DFT results

- Ca2K3PaS6 (space group C2/m): r2SCAN+rVV10 avg. Bader vol. (K) 20.9 Å³, avg. Bader vol. (Ca) 13.5 Å³, avg. Bader vol. (Pa) 18.7 Å³, avg. Bader vol. (S) 34.1 Å³
- CuPt2 (space group Pnma): r²SCAN Im ε_inter at ħω = 3 eV 11, Im ε_inter at ħω = 5 eV 5.2
- CuMnO6Ta (space group P42nm): r2SCAN+U n(O 2p) per atom summed over filled states 4.9, mean energy of the filled oxygen 2p states measured from the valence band edge -2.99 eV
- NbSe3 (space group P21/m): r2SCAN+rVV10 shortest Se–Se bond length 2.57 Å, first-neighbor distance r(Nb–Se) 2.64 Å
- Y13Ag2 (space group P-1): r²SCAN magnetisation μ_0M 0.083 T, Fermi-level spin polarization 15 %
- MnFeSe4 (space group C2/m): r2SCAN+rVV10 formation energy per atom -0.46 eV atom⁻¹
- AgBaCl6Rh (space group P312): r2SCAN+rVV10 shifted to the HSE06 gap n_∞ 1.91, optical permittivity ε_opt 3.65, real part of the complex refractive index at 589 nm 1.98, static electronic birefringence 0.034, birefringence value (Δn) at λ = 589 nm 0.048, V_d 15
- CoNiO6Te (space group P42nm): r2SCAN+U nickel electric field gradient (V_zz) 0.48 ×10²¹ V/m², η_Q(Ni) 0.49, magnitude of the Ni quadrupole coupling constant 1.86 MHz, max. NQR freq. (Ni) 0.969 MHz, cobalt electric field gradient (V_zz) -13.0 ×10²¹ V/m², η_Q(Co) 0.25
- Tl3YU2Te6 (space group C2/m): r2SCAN+rVV10 yttrium electric field gradient (V_zz) -0.45 ×10²¹ V/m², η_Q(Y) 0.80
- C3GaV4 (space group P63/mmc): r²SCAN n(C 2p) per atom summed over filled states 3.3, barycentre of the filled part of the C 2p band referenced to the Fermi energy -4.72 eV
- Al2Ba3N4 (space group Pnna): r²SCAN electron m* (∥ b) 0.39 m0, electron effective mass along [001] 0.78 m0, effective mass of electrons along the crystallographic a axis 0.91 m0
- C11H19NO5 (space group P21): r2SCAN+rVV10 shifted to the HSE06 gap energy at which direct absorption first reaches 1 per micrometre 6.43 eV, calculated absorption onset energy minus bandgap 0.05 eV, energy at which direct absorption first reaches 10 per micrometre 6.79 eV, direct absorption coefficient at 589 nm 0.00 per μm, theoretical maximum power conversion efficiency of a 0.5 μm thick solar cell from direct absorption 0.0 %